YNbN2 in P63/mmc, neutral N vacancy by r2SCAN with the RPA's correction => nitrogen vacancy energy E_vac with the random-phase approximation (RPA) correction 4.03 eV
Ca3SbN in Pm-3m, No. 221, neutral missing N atom by r2SCAN with the RPA's correction => nitrogen vacancy energy E_vac with the random-phase approximation (RPA) correction 3.35 eV
YZrN2 in R-3m, No. 166, neutral missing N atom by r2SCAN with the RPA's correction => nitrogen vacancy energy E_vac with the random-phase approximation (RPA) correction 4.09 eV